Computed values

Pb2Sb2S5 (Pnma) / r²SCAN+rVV10 shifted to the HSE06 gap / refractive index n (λ → ∞) 3.49 / electronic contribution to the dielectric constant 12.2 / RI at 589 nm 4.56 / double refraction at long wavelengths 0.588 / birefringence (λ = 589 nm) 1.470 / E_onset (direct absorption, α = 1/μm) 1.65 eV
Rb3ScSi2O7 (P63/mmc, #194) / r²SCAN shifted to the HSE06 gap / refractive index n (λ → ∞) 1.69 / electronic contribution to the dielectric constant 2.85 / RI at 589 nm 1.71 / double refraction at long wavelengths 0.006 / birefringence (λ = 589 nm) 0.007 / Abbe number 53
BaCuP (I41md) / r²SCAN shifted to the HSE06 gap / refractive index n (λ → ∞) 3.34 / electronic contribution to the dielectric constant 11.2 / RI at 589 nm 4.38 / double refraction at long wavelengths 0.237 / birefringence (λ = 589 nm) 1.145 / E_onset (direct absorption, α = 1/μm) 0.97 eV
Ac6MnSi2S14 (P3) / r²SCAN+rVV10 shifted to the HSE06 gap / refractive index n (λ → ∞) 2.35 / electronic contribution to the dielectric constant 5.52 / RI at 589 nm 2.45 / double refraction at long wavelengths 0.009 / birefringence (λ = 589 nm) 0.014 / Abbe number 18